Calculations on In2Ag3 (P-3m1) with PET-OMat-S (machine-learned potential) yield a ΘD (elastic) of 159.1 K.
With r²SCAN, we obtain for RuV2 (I4/mmm) a ΘD (elastic) of 511.5 K.
With r²SCAN, we obtain for Cd2MgTe3 (Cm) (same cell size and shape as MgZn2Te3) a ΘD (elastic) of 139.5 K.
Calculations on RbBeSb (P63/mmc) with r²SCAN yield a ΘD (elastic) of 259.9 K.
Calculations on MgBa5 (C2/m) with PBEsol yield a ΘD (elastic) of 118.1 K.
With LDA, we obtain for CdLiBN2 (I-4m2) a ΘD (elastic) of 303.2 K.
With r²SCAN, we obtain for AlBa2O3Br (P4/nmm) a ΘD (elastic) of 284.9 K.
With PBEsol, we obtain for TiV4Mo (Cmmm) a ΘD (elastic) of 397.4 K.
With r²SCAN, we obtain for Co2N (Pnnm) a ΘD (elastic) of 545.9 K.
Calculations on Nb12Li7N24 (P-1) (same cell size and shape as Li7Nb12O24) with PBEsol yield a ΘD (elastic) of 414.9 K.
Calculations on Li5PTe (P4/mmm) (same cell size and shape as Li5PSe) with LDA yield a ΘD (elastic) of 475.8 K.
Calculations on Zr2OsSi2 (C2/m) (on the lattice of Zr2FeSi2) with r²SCAN yield a ΘD (elastic) of 479.8 K.
With r²SCAN, we obtain for Ta2Zr2C3 (C2/m) a ΘD (elastic) of 507.3 K.
With PBEsol, we obtain for In2TlRbCl4 (P2/m) a ΘD (elastic) of 134.3 K.
With PBEsol, we obtain for ScSe (P63/mmc) a ΘD (elastic) of 384.6 K.
Calculations on RaSnH6 (R-3) with r²SCAN yield a ΘD (elastic) of 254.4 K.
With HSE06, we obtain for GaNb3N (Cmcm) a ΘD (elastic) of 477.4 K.
Calculations on RaMgSbH (P3m1) with r²SCAN yield a ΘD (elastic) of 226.7 K.
With r²SCAN, we obtain for LiCoC2O6 (R-3) a ΘD (elastic) of 684.0 K.
With PBEsol, we obtain for Sc2MgSiN4 (I-42m) a ΘD (elastic) of 580.3 K.
Calculations on PtNiSi2 (Pmc21) with r²SCAN yield a ΘD (elastic) of 439.1 K.
With PET-OMat-S (machine-learned potential), we obtain for NiPt5As (P4/mmm) a ΘD (elastic) of 256.4 K.
With PBEsol, we obtain for Zn3STe2 (Imm2) a ΘD (elastic) of 254.9 K.
With PET-OMat-S (machine-learned potential), we obtain for Co2CaO3 (Cmmm) a ΘD (elastic) of 385.9 K.
With BEEF-vdW, we obtain for GaNi2Ti (P4/mmm) a ΘD (elastic) of 364.0 K.
Calculations on RhNb (P4/mmm) with r²SCAN yield a ΘD (elastic) of 375.1 K.
Calculations on AlLa4SiNO8 (P21/c) with r²SCAN yield a ΘD (elastic) of 428.1 K.
Calculations on BaCuZn2 (R3m) with MACE-MPA-0 (machine-learned potential) yield a ΘD (elastic) of 206.6 K.
Calculations on GaAlNa2S4 (C2) with PBEsol yield a ΘD (elastic) of 318.0 K.
With r²SCAN, we obtain for MoVNb2 (P4/mmm) a ΘD (elastic) of 250.4 K.
With PBEsol, we obtain for SnKS2 (R-3m) a ΘD (elastic) of 237.9 K.
Calculations on TiAu4 (Pnma) with EAM (force field) yield a ΘD (elastic) of 169.1 K.